Simulation summary

r2SCAN+rVV10 predicts that the etch step (*NH)SiF(CH3)2 + HCl(g) → *NH2 + SiClF(CH3)2(g) (HCl breaking the last Si-N back bond) on α-cristobalite SiO2(101) with 4.9 single silanols per nm² (1.63 nm² cell) has a computed initial thin-slab band gap including surface states of 6.01 eV and a computed post-step slab gap (thin slab, incl. surface states, free of gaseous products) of 6.05 eV.